DFT results

SnSi7Ge8 in P3m1, neutral O interstitial, 32-atom cell, from the pure elements / mBEEF (remark: doubtful: it includes the strain energy of another functional's geometry) / formation energy -2.41 eV
InPb₂I₅ in Fmmm, #69, neutral Iᵢ, 32-atom supercell, referenced to the pure elements / DFT (PBEsol) / formation energy 1.69 eV
Nb₂Co₃Zn₂ in R-3m, #166, (0001) face, thickness t = 12.6 Å / PBEsol+DMFT / calculated band gap 0.00 eV
NaRhSe₂ in R-3m, #166, Co_Rh, substitution level 1/7 / hybrid DFT (HSE06) (remark: doubtful: it includes the strain energy of another functional's geometry) / substitution energy E_sub 0.73 eV
AuInTe2 in Pbcn, neutral Te vacancy, 32-atom cell / DFT (LDA) / calculated largest energy gap near the Fermi level 0.393 eV / calculated HOMO-LUMO gap 0.393 eV
Zn₂SnGeO₆ in R3, #146 / DFT (PBEsol) / mean clamped-ion dielectric constant 4.856 / directionally averaged long-wavelength refractive index 2.204
α-TeO₂, (101) face, thickness t = 4.1 Å / DFT (LDA) / E_vac − E_VBM 6.07 eV
Rh₂Si in Pnma, #62, (100) face, thickness t = 10.7 Å / HSEsol (remark: doubtful: it includes the strain energy of another functional's geometry) / surface energy σ 2.68 J m-2